First-principles data

- InGa3Sb4 (P3m1), Al_In defect, site fraction 1/4: HSE06 calculated width of the largest electronic gap close to E_F 0.445 eV, calculated energy gap between occupied and unoccupied states 0.445 eV [experimental value: undoped Ga0.75In0.25Sb (alloy, F-43m): band gap = 0.5 eV (polycrystal, 300 K, electrical and optical)]
- ZrSnTe4 (Cmc2_1), 2D form, 2 monolayers: rev-vdW-DF2 electron affinity 4.38 eV